DFT results

Formula & Symmetry & System & Functional & Result \\
\hline
Zr2Ru5SiB2 & P4/mbm & (100) surface & DFT-r2SCAN & work function φ 4.05 eV \\
HfSi$_2$O$_6$ & C2/c, no. 15 & - & DFT-r2SCAN & hole polaron level above the VBM 2.38 eV; stabilisation energy of the self-trapped hole relative to the delocalised hole 0.83 eV; depth of the self-trapped hole level on O 2.38 eV \\